| Crystal | Symmetry | System | Theory | Remark | ΔE_f [eV] |
|---|---|---|---|---|---|
| MgLa14Bi | No. 123 | neutral lanthanum vacancy (site 2 of 5), 32-atom cell, from the pure elements | DFT (LDA) | doubtful: it includes the strain energy of another functional's geometry | 1.86 |